First-principles data

lone S ad-atom on Ti(0001) by transition-state theory on r2SCAN+rVV10 (remark: this method missed its lab check on barriers; the prefactor is assumed, and may be tenfold off) => site-to-site jump frequency per path along the easiest direction at 25 °C 5.9e+09 s⁻¹, site-to-site jump frequency per path along the easiest direction at 100 °C 3e+10 s⁻¹, site-to-site jump frequency per path along the easiest direction at 250 °C 2.1e+11 s⁻¹, site-to-site jump frequency per path along the easiest direction at 400 °C 6.4e+11 s⁻¹
unfunctionalized RuO2(110), ordered monolayer of the amine C12H27N (R-NH2 → RNH2*, R = dodecyl), packing density 2.55 molecules/nm², 1 per supercell by rev-vdW-DF2 (remark: not checked against measurements; r2SCAN+rVV10's magnetism here may be an artefact; without spin, though the layer may be magnetic) => ΔE_rxn per molecule (vs uncoated surface + gas, negative if favourable) -3.04 eV, reaction energy per unit area relative to the uncoated surface and gas-phase molecules (negative = favorable) -7.7 eV/nm²
cubic BN, oxygen–sulfur complex (ON–SN), most stable configuration of each charge state by HSE06 hybrid DFT (remark: the pair may not be bound; not checked against measurements) => relaxation volume of the defect with charge +2, electron chemical potential at the VBM 10.1 Å3, V_rel (q = +2, E_F = CBM) 11.1 Å3, minimum dE_f/dε over defect orientations for biaxial tensile strain in the (001) plane, q = +2, E_F at the VBM -399 meV/%, maximum dE_f/dε over defect orientations for biaxial tensile strain in the (001) plane, q = +2, E_F at the VBM -389 meV/%, rate of change of the formation energy with uniaxial-stress tensile strain along [110], q = +2, Fermi energy at the valence band edge, lowest value over orientations -209 meV/%, formation energy change per unit tensile strain under [110] uniaxial stress, highest value over orientations, q = +2, E_F at the valence band maximum -184 meV/%
the gas-phase oxidative addition Co(CH2CHCH2)(CO)2 + CH3OH → CoH(CH2CHCH2)(CH3O)(CO)2 by transition-state theory with Eckart tunneling on PBE0-D3(BJ)//ωB97X-D3(BJ) (remark: the same calculation in ωB97M-V missed its lab check on rates; may be far slower at low pressure) => base-10 logarithm of the limiting high-pressure rate constant k_∞ in cm³ molecule⁻¹ s⁻¹ at 100 °C -34.1, base-10 logarithm of the limiting high-pressure rate constant k_∞ in cm³ molecule⁻¹ s⁻¹ at 200 °C -30.1, base-10 logarithm of the limiting high-pressure rate constant k_∞ in cm³ molecule⁻¹ s⁻¹ at 300 °C -27.4, base-10 logarithm of the limiting high-pressure rate constant k_∞ in cm³ molecule⁻¹ s⁻¹ at 400 °C -25.4
amorphous In-Ga-O with In:Ga = 1:5, O atom (neighbours Ga at 1.89 Å (which has 4 O), Ga at 1.92 Å (4 O), In at 2.25 Å (5 O), In at 2.53 Å (5 O); 2.51 Å from the defect) at an O vacancy (charge +2; the missing O was bonded to 1 In and 3 Ga; nearest metals In at 2.0 Å, Ga at 2.2 Å, Ga at 2.4 Å, Ga at 2.8 Å and Ga at 3.3 Å), broadening of 1 eV, energy axis shifted so the ZnO peak matches experiment by r2SCAN with half a core hole (remark: not checked against measurements; a learned potential made the glass; includes a lasting rearrangement of the glass) => O K-edge absorption cross section at the 1st of 4 peaks 1.16 Mb, oxygen K-edge photoabsorption cross section at peak 2 of 4 0.95 Mb, O K-edge absorption cross section at the 3rd of 4 peaks 0.87 Mb, oxygen K-edge X-ray absorption cross section at peak 4 of 4 0.70 Mb
InGaZnO4 (P2/m, #10), aluminum–vacancy complex (AlZn–VIn), with an ordered cation distribution, In sublattice site surrounded by 6 O at 2.19 Å on average, net spin moment 1 μB when the charge is -1 and 0 μB when it is -2 by HSE06 hybrid DFT (remark: such energies were too low in their lab check) => vertical transition energy for radiative electron capture, initial charge state -1 0.51 eV, vertical optical transition energy for hole ionization at q = -1 2.51 eV
monoclinic ZrO2 (P21/c), Sc on Zr's site next to Si on Zr's site, in its lowest form at each charge by r2SCAN meta-GGA (remark: not checked against measurements) => algebraically smallest eigenvalue of P_ij, the elastic dipole tensor, in the -1 charge state with E_F at the valence-band edge (positive if the crystal expands) -7.9 eV, elastic dipole tensor, middle principal component, q = -1, E_F at VBM, positive if the defect expands the lattice 1.8 eV, largest principal value of the elastic dipole tensor in charge state -1 with the Fermi level at the VBM (positive for lattice expansion) 8.1 eV
zircon-type HfSiO4, nickel at the hafnium position (NiHf), net magnetization 2 μB (q = -2), 1 μB (q = -3) by HSE06 hybrid DFT (remark: the carrier changes its orbital on the way; such barriers missed their lab check, and real ones can be far lower) => height of the crossing point above the initial-state minimum in the configuration coordinate diagram, electron capture at q = -2 0.06 eV, nonradiative electron capture barrier in the Marcus approximation, charge state -2 before capture 0.05 eV
clean gold (111) surface, ordered monolayer of the carboxylic acid C13H10O2 (R-COOH → RCOO* + ½ H2, R = biphenyl-4-yl) by optB88-vdW on rev-vdW-DF2 geometries (remark: this kind of calculation missed its lab check; without the herringbone reconstruction) => most stable coverage by energy per molecule (among 3.43, 3.92 and 4.58) 4.58 molecules/nm²
clean (100) face of germanium with p(2×2)-ordered buckled dimers, band of the Hf-N stretch of N bonded to two C, Ge and Hf (mixed with the skeletal bend at N bonded to two C, Ge and Hf; skeletal bend at Ge bonded to three Ge and N; one mode per cell) at the reacting site after the step Hf(NMe2)4 → Hf(NMe2)3* + NMe2*, 1.3 nm² supercell by DFT (PBEsol) (remark: not checked against measurements; another conformer than in r2SCAN+rVV10; the product may have lower forms; rough, from few k-points) => I_IR per cell (in-plane, x + y) 370 km/mol
reaction CoCp(CO)2* → Co(CO)2* + (Cp)* on Co/Si-terminated CoSi(100) precovered with 6.4 Cl per nm², 1.56 nm² surface supercell by harmonic transition-state theory on rev-vdW-DF2 (remark: this method missed its lab check on clean surfaces' barriers; the surface itself rearranges; the layer rearranges into a higher form than its reference, and a lower one may exist; any barrier to entering the layer is left out; DFT didn't follow the whole path; may be too fast, as any rise to the separated fragments isn't counted) => decadic logarithm of the reactive sticking coefficient at 300 °C in the absence of blocking by the layer -8.3
clean a-Al2O3, ligand transfer O* + NbCl5 → O-NbCl4* + Cl*, which hands Cl to a top Al atom (originally bonded to 3 O), surface unit cell of 1.11 nm² by RPBE//r2SCAN+rVV10 (remark: not checked against measurements; a ligand has nearly transferred in the adsorbed state; one patch of a glass that a learned potential made) => adsorption energy before reaction (negative if bound) -1.28 eV
amorphous Ga-Zn oxide (Ga:Zn = 1:5), Zn atom (neighbours O at 1.94, 1.96 and 2.02 Å; H at 1.73 Å; nearest metal Zn at 2.89 Å; 1.73 Å from the defect) at an O vacancy holding two H (charge +2; as one H on metal and a hydroxyl; the missing O was bonded to 4 Zn; nearest metals Zn at 1.9 Å, Zn at 2.0 Å, Zn at 2.4 Å, Zn at 2.7 Å and Zn at 3.5 Å) by HSE06 on r2SCAN geometries (remark: such values missed their lab check; a learned potential made the glass) => C_Q (e²qQ/h) of ⁶⁷Zn -11.5 MHz, EFG asymmetry parameter η 0.57
porous organosilicate glass (SiCOH) with a CH3:Si ratio of 2:3 (Si27C18O45H54 model), one NO molecule, static geometry at the minimum-energy site of one simulation cell, centre 2.82 Å from the closest atom of the guest-free glass, closest contact N···H = 2.67 Å by r2SCAN+rVV10 (remark: the glass is a bond-switching model; the search can miss sites where the gas takes an electron or reacts) => net AIM charge on the molecule -0.01 e, on-molecule spin as a fraction of the free-molecule spin (S/S_free) 0.99, separation of the bonded atoms in the molecule 1.166 angstrom, max. glass-atom displacement 0.10 angstrom, glass strain energy 0.00 eV
clean NiAl(110) surface with an adsorbed In_4 cluster, most favorable adsorption geometry found, cluster unreacted with the surface by RPBE (remark: the same calculation in r2SCAN+rVV10 missed its lab check) => per-atom dissociation energy of the supported cluster into isolated adatoms 0.04 eV, energy to remove one atom from the cluster as an isolated adatom 0.09 eV, per-atom atomization energy of the supported cluster, to free atoms and the bare surface 2.23 eV, dissociation energy into adsorbed 2-atom and 2-atom clusters 0.13 eV
cubic Sc2O3 (Ia-3), interstitial Ta by DD-RSH-CAM (remark: a lower state may be missing; this method missed its lab check) => max. stable charge state q 5 e, lowest stable defect charge state -1 e
hexagonal La2O3, aluminum–vacancy complex (AlLa–VO), charge -1, spin 1/2, on the O site with 4 La at a mean 2.39 Å, about Cs symmetry, nucleus: Al with 3 O at 1.84 to 1.86 Å, part of the defect, 3.93 Å from the atom with the most spin by HSE06 hybrid DFT => quadrupole coupling constant C_Q(²⁷Al) 8.37 MHz, EFG asymmetry parameter η 0.68, Voronoi atomic spin population ρ 0.002 electrons
rutile (TiO2), oxygen vacancy (VO), net magnetization 1 μB (q = +1), 2 μB (q = 0) by HSE06 hybrid DFT (remark: depends on the cell's size) => ε(1+/0) − E_v 3.18 eV, E_c − ε(1+/0) 0.24 eV
amorphous Ta40W35Si25 with one added Sn atom, largest interstitial voids as initial sites, relaxed, arithmetic mean over sites by r2SCAN meta-GGA (remark: not checked against measurements; a learned potential made the glass; an estimate, as the glass settled further at some sites) => E_sol (ref. bulk Sn) 1.86 eV
amorphous 4:2:3 indium-gallium-zinc oxide, O atom (bonded to 1 In and 3 Zn; 2.96 Å from the defect) at an O vacancy holding two H (charge 0; as two H on metals; the missing O was bonded to 1 In, 1 Ga and 2 Zn; nearest metals Ga at 1.6 Å, Zn at 1.9 Å, In at 2.5 Å, Zn at 2.7 Å and Zn at 3.4 Å) by HSE06 on r2SCAN geometries (remark: such values missed their lab check; a learned potential made the glass) => NQCC C_Q for ¹⁷O 1.80 MHz
reactant complex of the gas-phase protolysis MnCp2 + CH3C(O)OH → Mn(CH3C(O)O)Cp + CpH, sextet by PW6B95-D3(BJ)//ωB97X-D3(BJ) (remark: not checked against measurements; a ground state's spin is unsure) => ΔH_298 with respect to the isolated reactants -27.7 kJ/mol
monoclinic Ga2O3, beryllium at the gallium position (BeGa), gallium site having 4 oxygen neighbours, mean distance 1.84 Å, excess of spin-up over spin-down worth 1 μB at charge 0 and 0 μB at charge -1 by r2SCAN meta-GGA (remark: the host also self-traps holes; from an extrapolated curve; such barriers missed their lab check, and real ones can be far lower) => hole capture barrier E_b (classical, CCD, initial charge state q = -1) 0.04 eV, Marcus barrier for hole capture in charge state -1 0.08 eV
GaN, lithium–fluorine complex (Li_Ga–F_i), q = -1 by r2SCAN meta-GGA (remark: such values missed their lab check, which had only other elements) => Ga 2p ΔBE (initial state, defective minus perfect crystal, 2-atom average at 3.4 Å from the defect center) -0.62 eV
amorphous In-Zn oxide (In:Zn = 2:1), O atom (bonded to 2 In and 2 Zn; 4.00 Å from the defect) at interstitial H (charge -1; as H on metal; nearest metals Zn at 2.0 Å, In at 2.0 Å, Zn at 2.0 Å, Zn at 2.3 Å and Zn at 3.1 Å) by HSE06 on r2SCAN geometries (remark: such values missed their lab check; a learned potential made the glass; it may ionize in a larger cell; usually not the lowest form at this charge; the sign means little, as η is near 1) => NQCC C_Q for ¹⁷O 1.99 MHz
ZrSiO4 (I41/amd, #141), aluminum–hydrogen complex (Al_Si–H_i), most stable configuration of each charge state by r2SCAN meta-GGA (remark: the pair may not be bound; not checked against measurements) => relaxation volume of the defect with charge -2, electron chemical potential at the VBM 9.0 Å3, V_rel (q = -2, E_F = CBM) 0.1 Å3, formation energy shift per percent of tensile biaxial (001) strain, q = -2, at E_F = E_V -19 meV/%, rate of change of the formation energy with uniaxial-stress tensile strain along [100], q = -2, Fermi energy at the valence band edge, lowest value over orientations -21 meV/%, formation energy change per unit tensile strain under [100] uniaxial stress, highest value over orientations, q = -2, E_F at the valence band maximum 2 meV/%
amorphous In-Ga-Zn oxide (In:Ga:Zn = 3:1:1), Ga atom (neighbours O at 1.87, 1.87, 1.93, 1.93 and 2.09 Å; nearest metal Zn at 2.92 Å), defect-free, quenched sample 7 by r2SCAN ΔSCF (remark: not checked against measurements; a learned potential made the glass) => ΔBE(Ga 2p) relative to the Ga mean in the defect-free film -0.28 eV
isolated slab with 5 metal-atom layers built from bulk antipolar Pbca Hf0.5Zr0.5O2 in the (211) orientation, orientation given in the axes of a 10.0 × 5.2 × 5.1 Å cell, Hf planes alternating with Zr planes, 8 H2O per surface, in-plane cell area 90 Å² by r2SCAN+rVV10 (remark: not checked against measurements; some molecules are loosely bound and turn easily; sensitive to the arrangement of H) => average cation–OH bond length for OH coordinated to 3 cations on the lower-vacuum-level face 2.29 angstrom, average partial charge (Bader) on OH attached to 3 cations on the face where the vacuum level is lower -0.70 e
third transition state (TS3) in the aqueous cleavage of the Si-Si bond of SiH2(SiH3)-SiH3, a cluster model of silicon, by OH⁻, 6 further explicit waters, etchant at 1 mol/L, associative path; at this point: H transfer by B3LYP-D4/C-PCM => Si-Si bond distance (bond to the leaving group) 4.092 angstrom, magnitude of the unstable-mode frequency 934 cm-1
GaSe-type Ga2SeTe bilayer in AbbA BccB stacking with the layers facing each other through their Te planes, each layer Te-Ga-Ga-Se from the interface outward, stacking listed bottom to top, anions in uppercase by rev-vdW-DF2 (remark: not checked against measurements) => VBM relative to the vacuum level above -5.608 eV, E_CBM w.r.t. the vacuum above the top surface -4.649 eV
an O vacancy with added F near the interface of amorphous Al2O3 on amorphous SiO2, 0.5 Å into the amorphous Al2O3 from interface 2 by r2SCAN meta-GGA (remark: one site in one model; the same calculation in HSE06 missed its lab check) => (+1/-1) charge transition level above the VBM of amorphous Al2O3 3.79 eV
O-site-doped In2O3 (Ia-3) with [Br]/([Br] + [O]) = 2.08% (9.5×10²⁰ cm⁻³), periodic charge-neutral doping, pristine r2SCAN lattice constants, SOC not included by TASK on r2SCAN geometries (remark: not checked against measurements) => rms electron–defect scattering matrix element of the dopant multiplied by supercell volume Ω, for q = 0.62 Å⁻¹ at 1.21 eV from the conduction band edge 29 eV Å³
hydroxylated monoclinic HfO2(001), with 7.6 bridging OH per nm², then modified (OH replaced by F: 5.7 per nm²), recoil ejection of Hf from the surface, single MD trajectory, 21.52 eV outward normal recoil of Hf (4 Hf-O, 2 Hf-F surface bonds, depth 1.16 Å below the top atom), cell area 1.06 nm², 0 K by r2SCAN molecular dynamics (remark: may be off, as the trajectory didn't conserve energy well) => net potential-energy increase ΔE_p after 281.5 fs 13.41 eV, net potential-energy increase ΔE_p after 310 fs 13.56 eV, net potential-energy increase ΔE_p after 334 fs 13.99 eV